Computed values

formula	symmetry	case	functional	remark	result
WRu2Zn	Fm-3m	-	BLYP	doubtful: it includes the strain energy of another functional's geometry	formation enthalpy -0.12 eV per atom
MoFe3Ir12	P4/mmm	substitutional nickel on the iridium site (site 4 of 5), doped with 4.17% nickel	r²SCAN	not the ground state	DOS near EF (about ±0.4 eV) 0.766 states/eV per atom; degree of spin polarisation around EF 19.52 %; total magnetization of the cell 23.15 Bohr magnetons; highest spin moment of any atom 3.239 Bohr magnetons